InGaZnO$_4$ in a low-density amorphous state at 4.75 g/cm³, In atom (neighbours O at 2.06, 2.07, 2.13, 2.25, 2.28 and 2.31 Å; nearest metal Ga at 3.01 Å; 6.8 Å from the defect) at an O vacancy holding one H (charge 0; as H on metal; the missing O was bonded to 3 In; nearest metals In at 2.2 Å, In at 2.3 Å, In at 2.4 Å, Zn at 3.2 Å and In at 3.7 Å) | LAK on r2SCAN geometries (remark: a learned potential made the glass; it may ionize in a larger cell; this form is never the stable one in HSE06) | net s spin on the atom (in its PAW sphere) 0.003 electrons | net p spin on the atom (in its PAW sphere) 0.000 electrons | net d spin on the atom (in its PAW sphere) 0.000 electrons